Computed values

| Compound | Symmetry | System | Functional | Remark | Result |
|---|---|---|---|---|---|
| Al₂C₂Ti₃V | P3m1 | - | OFR2 | - | mean atomic volume 13.2 Å^3/atom |
| Co₄DyTi₄Y | Cmmm | - | MACE-MPA-0 (machine-learned potential) | - | compression modulus 123 GPa |
| CsAu2F3 | Immm | - | DFT-LDA | - | heat of formation -1.16 eV/atom |
| Hf₂In | P6₃/mmc | - | BEEF-vdW | - | density of states within about 0.4 eV of the Fermi energy 1.006 states/eV per atom; highest zone-center phonon frequency of the computed cell 172.8 cm-1 |
| ordered CdS₀.₂₅Se₀.₇₅ | R3m | -1% biaxial strain in the (0001) plane | HISS | - | theoretical bandgap 1.94 eV |
| zinc-blende PbTe | F-43m | - | DFT (PBEsol) | - | highest zone-center phonon frequency of the computed cell 105.2 cm-1 |
| Sc2HfCu | P4/mmm | +1% uniaxial strain along [001], other dimensions held | LAK | - | theoretical bandgap 0.00 eV |
| Na₂O₈PbSe₂ | R3̄m | - | EV93 | - | orientationally averaged electronic relative permittivity εr,∞ 3.115; directionally averaged long-wavelength refractive index 1.765; ne − no -0.113 |
| InVO4 | I41/a | - | GW (G₀W₀@r2SCAN) | - | theoretical Eg^dir 3.302 eV |
| CoCrSiTi | F4̄3m | - | r2SCAN meta-GGA | doubtful: the run may have ended in a false, metastable or unconverged electronic or spin state | mean atomic volume 13.0 Å^3/atom |
| Br₂HgO₂Sr₂ | C2/m | - | r2SCAN meta-GGA | - | me* 0.49 m₀ |
| BaCu₃O₅Sr | Amm2 | - | DFT (PBEsol) | - | mean atomic volume 13.8 Å^3/atom |
| ordered Sn₀.₄Ge₀.₆Se₀.₂Te₀.₈ | Imm2 | - | HSE06 hybrid DFT | - | mean atomic volume 28.8 Å^3/atom |
| Ca₂LaMg₃ | P4/mmm | - | SCAN+rVV10 | doubtful: it includes the strain energy of another functional's geometry | heat of formation -0.08 eV/atom |
| Al₃N₂P | P3m1 | +1.5% shear strain between [0001] and [11-20] | HISS | - | energy relative to the unstrained structure 0.683 meV per atom; tangential stress 1.117 GPa |
| ordered K₀.₅Rb₁.₅GeAs₂ | Cm | - | HSE06 hybrid DFT | - | mean bond length at the Rb site for 10-fold coordination 3.708 Å; mean bond length at the K site for 10-fold coordination 3.677 Å |
| yavapaiite-type GeO₈P₂Sr | C2/m | - | HSE06 hybrid DFT | - | theoretical bandgap 6.45 eV |
| Ag₂In₂La | Fmmm | - | r2SCAN meta-GGA | - | mean atomic volume 24.7 Å^3/atom |
| Mg₂OS | Pmmn | +0.8% biaxial strain in the (001) plane | r2SCAN meta-GGA | - | mean atomic volume 13.9 Å^3/atom |
| AgBiF₄ | I4₁/amd | +2.4% biaxial strain in the (001) plane, other dimensions held | PET-MAD-S 1.6 (machine-learned potential) | - | lowest Γ-point phonon frequency excluding acoustic modes (imaginary reported as negative) 34.09 cm-1 |
| ordered Cs₀.₅Na₀.₅MgAs | P4mm | - | DFT (PBEsol) | - | heat of formation -0.63 eV/atom |
| AuI | F4̄3m | - | HSE06 hybrid DFT | - | theoretical bandgap 0.67 eV |
| Ba₂LiO₆Ti | Fm3̄m | on the lattice of LiBa2RuO6 | HSE06 hybrid DFT | - | theoretical bandgap 0.00 eV |
| Mo2AlC MAX phase | P63/mmc | - | r2SCAN meta-GGA | - | mean atomic volume 13.2 Å^3/atom |
| CaCs₂I₄ | I4/mmm | +1.6% biaxial strain in the (001) plane | HSE06 hybrid DFT | - | theoretical bandgap 4.72 eV |
| AuI₇PbSn | P1 | - | r2SCAN meta-GGA | - | unit-cell edge length a 4.660 Å; lattice constant b 7.612 Å; lattice parameter c 12.42 Å; density 5.742 g cm⁻³; mean distance to the closest neighbouring atom 2.880 Å |
| AlCoNbNi | F4̄3m | at 6 GPa | SevenNet-l3i5 (machine-learned potential) | - | lowest Γ-point phonon frequency excluding acoustic modes (imaginary reported as negative) 18.37 cm-1 |
| MoNi₂Pt | I4/mmm | - | PET-OMat-S (machine-learned potential) | - | compression modulus 236 GPa |
| Li3AgSn2O6 | P21 | - | SevenNet-0 (machine-learned potential) | - | lowest Γ-point phonon frequency excluding acoustic modes (imaginary reported as negative) 49.41 cm-1 |
| B₃N₂P | I4̄m2 | +0.75% biaxial strain in the (110) plane | GFN1-xTB (tight binding) | - | mean atomic volume 7.9 Å^3/atom |
| AsRbZn | P4/nmm | - | N12 | - | modulus of rigidity (Hill average) 13.38 GPa; VRH Young's modulus 30.90 GPa; elastic stiffness coefficient c11 60.53 GPa; elastic stiffness coefficient c12 11.40 GPa; elastic stiffness coefficient c13 7.92 GPa; elastic stiffness coefficient c33 9.33 GPa |
| RuZr₂ | P3̄m1 | - | AM05 | doubtful: it includes the strain energy of another functional's geometry | heat of formation -0.28 eV/atom |